Simulation summary

Within DFT (PBEsol), ordered MgSe0.75Te0.25 (Cm) (under uniaxial strain of +1% in the [010] direction) is found to have a static dielectric constant of 7.6.
Within r2SCAN meta-GGA, Mo3Ge (P4/mmm) is found to have a resistivity times mean free path, ρλ (in the basal plane) of 6.873 10⁻¹⁶ Ω m² and a resistivity times mean free path, ρλ (along c) of 6.701 10⁻¹⁶ Ω m².